Simulation summary

| Crystal | Symmetry | Functional | Result |
|---|---|---|---|
| tetragonal ZrHfO4 | I-4m2, no. 119 | MACE-MPA-0 (machine-learned potential) | cell volume per atom 14.6 Å³ per atom |
| orthorhombic TiMoAl4 | Amm2, no. 38 | MACE-MPA-0 (machine-learned potential) | bulk modulus 141 GPa |